crystal & symmetry & system & method & WF [eV] \\
\hline
ScAu8Ga2 & C2/m & (001) surface, 6.5 Å film & r²SCAN & 4.45 \\